The neutral Pb vacancy (site 3 of 7) in Pb₇SSe₄Te₂ (space group I4mm) (relative to the pure elements, supercell of 28 atoms) was studied in DFT-PBEsol, where its formation energy E_f equals 1.60 eV. the CaIn₂Ge₂(11-20) surface (space group P-3m1) (d_slab = 4.4 Å) was studied in DFT-r2SCAN, where its average nearest-neighbor distance ⟨d_NN⟩ equals 2.794 Å, its separation of the film's two opposite outermost atomic planes equals 2.703 Å and its minimum nearest-neighbour distance equals 2.736 Å. Within HSE06+D3, Bi7SbS12 (space group Pm) is found to have an average nearest-neighbor distance around Sb (CN = 3) of 2.579 Å and an average nearest-neighbor distance around Bi (CN = 3) of 2.664 Å. CoAgCu₆ (space group P4/mmm) was studied in DFT-PBEsol, where its density of states within about 0.4 eV of the Fermi energy equals 0.709 states/eV per atom, its spin polarization near E_F equals -54.49 % and its maximum local spin moment equals 1.252 μ_B.